r²SCAN run on hexagonal GaN, (B_Ga–Li_Ga) defect complex, charge -1, C1 symmetry, local vibrational mode: the 8th highest of 9, in a phonon gap (remark: its lab check passed, but had no case like this) finished: Δω_harm (⁷Li → ⁶Li at the defect) = 7.3 1/cm
DD-RSH-CAM run on Al1 Ga1 Sb2 (P-4m2, No. 115), W_Ga, ordered phase of the alloy finished: photoluminescence linewidth at room temperature for recombination of a valence-band hole with the defect in charge state 0 = 0.21 eV
HSE run on ZrO₂ in the tetragonal P42/nmc phase with 9.38% lanthanum and 9.38% vanadium substitution on the cation sublattice, σ = 0, single SQS configuration, Zr₂₆La₃V₃O₆₄ (remark: the same calculation in r2SCAN+rVV10 missed its lab check; the tetragonal cell is distorted, and is tetragonal only on average) finished: mean static relative permittivity at constant strain = 34.8, smallest principal static relative permittivity, strain-clamped = 25.6, middle principal static relative permittivity at fixed strain = 35.7, maximum principal value of the clamped static dielectric tensor (constant strain) = 43.0
rev-vdW-DF2 run on bond cleavage in N₂H₄* yielding NH₂NH* and H* on the (211) facet of Rh after preadsorption of 1.7 C5H4Et per nm², 1.78 nm² of surface per periodic cell (remark: this method missed its lab check on clean surfaces' barriers; any barrier to entering the layer is left out) finished: transition-state energy relative to the gas-phase reactant = -0.79 eV